Simulation summary

Calculations on electrons in double perovskite Sr2CaTeO6 with HSE06+SOC yield a thermopower at 600 K for a doping level of 1e+18 cm⁻³ of -491 μV/K, a thermopower at 600 K for a doping level of 1e+19 cm⁻³ of -296 μV/K and a thermopower at 600 K for a doping level of 1e+20 cm⁻³ of -124 μV/K.

With r2SCAN+SOC, we obtain for holes in rubidium hexabromotitanate(IV) [Fm-3m] a thermopower at 600 K for a doping level of 1e+18 cm⁻³ of 738 μV/K, a thermopower at 600 K for a doping level of 1e+19 cm⁻³ of 540 μV/K, a thermopower at 600 K for a doping level of 1e+20 cm⁻³ of 344 μV/K and a thermopower at 600 K for a doping level of 1e+21 cm⁻³ of 161 μV/K.